Computed values

When Au2AgAl [P4/mmm] is calculated with HISS, the wavenumber of the lowest-lying optical phonon at the Brillouin zone centre (negative if imaginary) is 62.83 cm⁻¹.
When Hf2MnAu [P4/mmm] is calculated with GGA-PBEsol, the wavenumber of the lowest-lying optical phonon at the Brillouin zone centre (negative if imaginary) is 79.56 cm⁻¹.
We ran MACE-MPA-0 (machine-learned potential) on MoAs2 [C2/m] (+1.5% uniaxial strain along [001]) and found that its wavenumber of the lowest-lying optical phonon at the Brillouin zone centre (negative if imaginary) is 133.4 cm⁻¹.
When CaRuGa2 [P4/mmm] is calculated with HSE06, the wavenumber of the lowest-lying optical phonon at the Brillouin zone centre (negative if imaginary) is 143.2 cm⁻¹.